DFT results

WAl4 in Cm, monoclinic, Sn on the W site (11-fold site), 1 in every 6 substituted | DFT (r2SCAN) | substitutional energy 2.58 eV
Co3Ge2 in R-3m, rhombohedral | PBEsol+DMFT | largest long-lived d-shell local moment in the paramagnetic state 0.277 μB | largest unscreened (instantaneous) d-shell local moment 1.417 μB | quasiparticle mass enhancement 1/Z 1.549
TaZn8 in I4/mmm, (100) surface, 8.2 Å film | WC (remark: doubtful: it includes the strain energy of another functional's geometry) | γ_surf 1.54 J/m²
La8P3NS3 in R-3m, rhombohedral, As on the P site, 1 in every 6 substituted | DFT-PBEsol | DOS within ~0.4 eV of EF 0.615 states/eV per atom
Be2Ge2PSb3 in C2, monoclinic | MACE-MPA-0+D3(BJ) (machine-learned potential) | bulk modulus B 69 GPa
3R-LiTiS2, Br on the S site, 5.56% Br doping | hybrid DFT (HSE06) (remark: doubtful: the cell isn't fully relaxed) | DOS within ~0.4 eV of EF 0.174 states/eV per atom
CoNi2Al2 in I4/mmm, tetragonal, (001) surface plane, 21.5 Å thick | HISS (remark: doubtful: it includes the strain energy of another functional's geometry) | γ_surf 2.34 J/m²
Si4CGe3 in C2, monoclinic | WC | calculated max. energy gap near EF 0.390 eV | calculated HOMO-LUMO gap 0.390 eV
WMo3Ge5Si3 in P4mm, tetragonal, neutral W-site vacancy, 48-site supercell | r²SCAN+SOC | DOS within ~0.4 eV of EF 0.206 states/eV per atom
YScTe in P4/nmm, tetragonal, (100) surface plane, 10.5 Å thick | r²SCAN+SOC | vacuum work function 3.33 eV
Mg3PdAu in Cmcm, orthorhombic, (010) surface plane, 7.9 Å thick | hybrid DFT (HSE06) (remark: doubtful: it includes the strain energy of another functional's geometry) | γ_surf 0.70 J/m²
Ru6Al4SiGe in C2/m, monoclinic | DFT (r2SCAN) | density 8.615 g/cm^3 | mean NN distance 2.540 angstrom | cell length a 8.409 angstrom | unit-cell edge length b 5.940 angstrom | c-axis length 6.634 angstrom | angle between the a and c axes of the conventional cell 108.5 deg
CaLa2HfO6 in P2_1/c, monoclinic, (010) surface plane, 6.0 Å thick | HISS+SOC | electron affinity (EA) 1.59 eV
Ta3W13 in Amm2, orthorhombic, Nb on the Ta site (next to 2 Ta and 6 W), 1 in every 6 substituted | DFT-PBEsol | DOS within ~0.4 eV of EF 0.402 states/eV per atom
Mg3Ag3Zn2 in Immm, orthorhombic, (010) surface plane, 11.2 Å thick | DFT (r2SCAN) | calculated Eg 0.00 eV
Ru7IrSi8 in Fmmm, orthorhombic, neutral Si-site vacancy (next to 2 Ir and 6 Ru), supercell size: 32 atoms, reference: pure elements | r²SCAN+SOC (remark: doubtful: it includes the strain energy of another functional's geometry) | formation energy -0.51 eV